compound; case; theory; remark; transition-state energy referenced to the reactants at infinite separation [eV]; reaction barrier from the adsorbed state [eV]; shift of the transition-state energy by the inhibitor, inhibited less uninhibited surface, each at its best site [eV]
amorphous SiO2 with 4.1 OH per nm²; "reaction O-H* + WCl5 → O-WCl4* + HCl at a full inhibitor layer of (dimethylamino)trimethylsilane (bound by SiMe3(NMe2) + H* → SiC3H9* + C2H7N; 2.8 per nm²), less one molecule per cell,, 1.45 nm² cell"; rev-vdW-DF2//r2SCAN+rVV10; "not checked against measurements; from a constrained structure, not a true saddle; one patch of a glass that a learned potential made; the slab has a lower form"; 0.09; 0.74; 0.45